When ordered Ba$_{0.25}$Sr$_{0.75}$AuSn (C2/m) is calculated with vdW-DF2, the E$_{form}$ is -0.74 eV atom⁻¹.
We ran mTASK on hafnium tin selenide (Hf$_2$SnSe$_6$) (C2/m) (+3.6% [010]/[100] shear strain) and found that its computed bandgap is 1.04 eV.